Computed values

When Sr<sub>2</sub>OI<sub>2</sub> (space group Cmmm, #65) is calculated with DFT (r2SCAN) (remark: doubtful), the directionally averaged hole effective mass (harmonic mean) is 0.567 m_0.
We ran DFT-PBE on Al<sub>2</sub>PAs (space group P3m1, #156) and found that its directionally averaged hole effective mass (harmonic mean) is 0.335 m_0.
We ran mBJ on GaAlO<sub>3</sub> (space group Cm, #8) (biaxially strained by -3% in the (001) plane) and found that its directionally averaged hole effective mass (harmonic mean) is 3.193 m_0.
When YSc<sub>3</sub>InN<sub>5</sub> (space group Cm, #8) (uniaxial strain ε = +2.4% along [010]) is calculated with DFT-PBE, the directionally averaged hole effective mass (harmonic mean) is 0.561 m_0.